Simulation summary

formula; space group; case; functional; result
2H-Au; -; +1% (11-20) biaxial strain, out-of-plane dimension fixed; optB88-vdW; "energy relative to the unstrained structure 2.930 meV per atom; average in-plane normal stress (+ tensile, − compressive) 2.443 GPa"
TlAgS; Pnma; -; GGA-PBEsol; volume per atom 23 Å³/atom